[an independent-particle absorption spectrum (r²SCAN, shifted to G0W0's gap)] orthorhombic barium indate, gap: G0W0, wavelength: 589, thickness: 500: computed optical absorption edge minus bandgap = 0.80 eV, n(589 nm) = 2.01, birefringence at 589 nm = 0.086
[an independent-particle absorption spectrum (r²SCAN+U, shifted to HSE06's gap)] LiMnTiO4 (Imma), gap: HSE06, wavelength: 589, thickness: 50: computed optical absorption edge minus bandgap = 0.11 eV, n(589 nm) = 2.22, birefringence at 589 nm = 0.255
[an independent-particle absorption spectrum (r²SCAN+U, shifted to HSE06's gap)] PtVO4 (I41md, #109), gap: HSE06, wavelength: 589, thickness: 500: computed optical absorption edge minus bandgap = 0.24 eV, n(589 nm) = 3.40, birefringence at 589 nm = 0.183
[an independent-particle absorption spectrum (r²SCAN, shifted to r²SCAN+rVV10's gap)] dicalcium germanide (Pnma, #62), gap: own, wavelength: 589, thickness: 500: computed optical absorption edge minus bandgap = 0.46 eV, n(589 nm) = 4.69, birefringence at 589 nm = 1.143
[an independent-particle absorption spectrum (r²SCAN, shifted to G0W0's gap)] NaSi2N3 (Cmc21, #36): computed optical absorption edge minus bandgap = 0.77 eV, birefringence at 589 nm = 0.051, n(589 nm) = 1.90
[an independent-particle absorption spectrum (r²SCAN, shifted to HSE06's gap)] InGa2Sb3 (Cc, #9): computed optical absorption edge minus bandgap = 0.08 eV, birefringence at 589 nm = 0.165, n(589 nm) = 4.71
[an independent-particle absorption spectrum (r²SCAN, shifted to HSE06's gap)] Ba2Mg(BO3)2 (R-3m), gap: HSE06, wavelength: 420, thickness: 500: computed optical absorption edge minus bandgap = 0.60 eV, n(420 nm) = 1.82, birefringence at 420 nm = 0.093
[an independent-particle absorption spectrum (r²SCAN, shifted to HSE06's gap)] Sr3Y2Ge3O12 (Ia-3d): computed optical absorption edge minus bandgap = 0.21 eV, birefringence at 589 nm = 0.000, n(589 nm) = 1.81